DFT results

r²SCAN+rVV10 gives the reaction O-H* + SnMe4 → O-SnMe3* + CH4 (first ligand exchange) on OH-terminated α-cristobalite SiO2(101) with 4.9 OH nm⁻² as single silanols (in-plane supercell area of 1.63 nm²) (remark: not checked against measurements) a ΔE_ads of the pre-reaction complex (negative when bound) of -0.50 eV, an overall reaction energy ΔE (isolated reactants → isolated products) of -1.30 eV, a relative energy of the adsorbed product state before desorption (separated reactants = 0) of -1.46 eV and an E_des of the gas-phase product of 0.17 eV.